Computed values

GaAs, P_i, charge state -1 by r²SCAN + T-matrix (remark: not checked against measurements; the defect's scattering is probably a little low; a charged defect's resonance can depend on the cell's size) => first (lowest) phonon-scattering resonance frequency, from phase shifts, whether sharp or broad 1.6 THz